Within PBEsol on r2SCAN geometries, potassium diffusing by the vacancy mechanism in TaSi2 [P6_222] (substituting for Si, as a complex with a vacant Si site) (remark: not checked against measurements) is found to have an impurity–vacancy binding energy (positive if attractive) of 2.00 eV.
Within optB86b-vdW on r2SCAN geometries, bismuth diffusing by the vacancy mechanism in NbSi2 [P6_222] (substituting for Si, as a complex with a vacant Si site) (remark: not checked against measurements) is found to have an impurity–vacancy binding energy (positive if attractive) of 0.88 eV.
Gold diffusing by the vacancy mechanism in Ru2Al3 [I4/mmm] (substituting for Ru, as a complex with a vacant Ru site) was studied in DFT (r2SCAN) (remark: not checked against measurements), where its impurity–vacancy binding energy (positive if attractive) equals 0.29 eV.
Within optB86b-vdW on r2SCAN geometries, lanthanum diffusing by the vacancy mechanism in ScAl [Pm-3m] (from substitutional La on the Al sublattice plus an Al vacancy, the most stable pair having La on an Sc site) (remark: not checked against measurements; may not be converged with the cell's size; the host rearranges differently round the pair and the lone vacancy) is found to have an impurity–vacancy binding energy (positive if attractive) of 1.06 eV.